Simulation summary

r2SCAN run on Na₃Pt₁₀Si₅ in R32 finished: mean Bader atomic volume of sodium = 9.2 Å³, mean Bader atomic volume of platinum = 22.9 Å³, mean Bader atomic volume of silicon = 9.6 Å³
r2SCAN+rVV10 run on La₆YTe₈ in Fm3̄m finished: mean Bader atomic volume of lanthanum = 24.4 Å³, mean Bader atomic volume of yttrium = 17.5 Å³, mean Bader atomic volume of tellurium = 45.5 Å³
r2SCAN+rVV10 run on MnIn₄SnSe₈ in R3m finished: mean Bader atomic volume of manganese = 12.4 Å³, mean Bader atomic volume of indium = 18.2 Å³, mean Bader atomic volume of tin = 23.1 Å³, mean Bader atomic volume of selenium = 31.8 Å³
r2SCAN+rVV10 run on Sr2GaSiP in P21/m finished: mean Bader atomic volume of strontium = 20.9 Å³, mean Bader atomic volume of gallium = 23.0 Å³, mean Bader atomic volume of silicon = 40.1 Å³, mean Bader atomic volume of phosphorus = 34.0 Å³
r2SCAN run on Fe3Ni12Si in P4/mmm finished: mean Bader atomic volume of iron = 10.1 Å³, mean Bader atomic volume of nickel = 10.9 Å³, mean Bader atomic volume of silicon = 11.0 Å³
r2SCAN+rVV10 run on CsCdAsSe3 in P21/c finished: mean Bader atomic volume of cesium = 39.6 Å³, mean Bader atomic volume of cadmium = 21.3 Å³, mean Bader atomic volume of arsenic = 22.4 Å³, mean Bader atomic volume of selenium = 36.9 Å³
r2SCAN+U run on Ni₃MnCr₂(PO₄)₆ in R3 finished: mean Bader atomic volume of nickel = 8.2 Å³, mean Bader atomic volume of manganese = 6.7 Å³, mean Bader atomic volume of chromium = 8.5 Å³, mean Bader atomic volume of phosphorus = 2.8 Å³, mean Bader atomic volume of oxygen = 14.3 Å³
r2SCAN+U run on Tl2MnPuCl8 in P-1 finished: mean Bader atomic volume of thallium = 32.3 Å³, mean Bader atomic volume of manganese = 11.7 Å³, mean Bader atomic volume of plutonium = 18.2 Å³, mean Bader atomic volume of chlorine = 31.9 Å³